First-principles data

r2SCAN-D4/SMD//B3LYP-D4 with no outer waters and a literature proton hydration energy predicts that the aqueous equilibrium [Hf(OH)2(H2O)6]²⁺ + HSO4⁻ + H⁺ ⇌ [Hf(SO4)(H2O)7]²⁺ + H2O (ligand, in any protonation state: sulfate) (remark: not checked against measurements, and ωB97M-V/SMD's mean absolute error on binding constants is 8.1 log units) has a log K at 25 °C of 4.1.